Calculated properties

| crystal | space group | system | method | remark | result | experimental value |
|---|---|---|---|---|---|---|
| IrO2 | P42/mnm | (001) surface, 7.9 Å film | PBEsol | - | work function Φ 5.06 eV | - |
| cubic MnZn (110) surface | Pm-3m | slab thickness = 4.2 Å | LDA | - | work function Φ 4.56 eV | - |
| orthorhombic AlGaZnO4 | Imma | Li atom occupying a Zn lattice site (Li_Zn), 1 of 4 replaced | r2SCAN+rVV10 | - | calculated width of the largest electronic gap close to E_F 4.231 eV; calculated E_LUMO − E_HOMO 0.000 eV | - |
| orthorhombic CoNiCuAl3 (010) surface | Amm2 | slab thickness = 6.1 Å | EAM (force field) | - | specific surface energy 1.28 J/m^2 | - |
| B1 lead(II) sulfide (001) surface | - | slab thickness = 8.9 Å | vdW-DF-C09 | doubtful: it includes the strain energy of another functional's geometry | specific surface energy 0.50 J/m^2 | - |
| anatase TiO2 | I41/amd | (110) surface, 8.0 Å film | Buckingham (force field) | - | specific surface energy 2.20 J/m^2 | TiO2 (anatase, I41/amd): mean surface energy = 0.74 J/m² (anhydrous surface) |
| tetragonal Ba3In2O5F2 | I4/mmm | Cd atom occupying an In lattice site (Cd_In), 1 of 4 replaced | PBEsol | - | calculated width of the largest electronic gap close to E_F 1.512 eV; calculated E_LUMO − E_HOMO 0.000 eV | - |
| rocksalt silver(I) chloride (001) surface | - | slab thickness = 8.4 Å | r2SCAN | - | calculated band gap 1.65 eV | bulk AgCl (Fm-3m): band gap = 3.2 eV (indirect) |
| tetragonal SnGeO4 (110) surface | I41md | slab thickness = 9.4 Å | rigid-ion Morse (force field) | - | specific surface energy 1.96 J/m^2 | - |
| cubic iron (Fe) | Fm-3m | - | PBEsol | doubtful | DOS near E_F (about ±0.2 eV) 1.627 states/eV per atom; average Fermi velocity 3.753 10⁵ m/s; largest single-site spin moment (m_max) 0.000 Bohr magnetons | Fe (γ (fcc), Fm-3m): ordered moment = 0.7 μB (for Fe, approximate, metastable γ-Fe at low temperature) |
| GeBi2Te4 | - | P substituting for Te (next to 3 Bi) in a sheet, 1 in 16 | PET-OMat-S (machine-learned potential) | - | ΔE_sub 0.79 eV | - |
| monoclinic CaMgC4 | Cm | - | PBE | - | closest atom–atom distance 1.259 Å | - |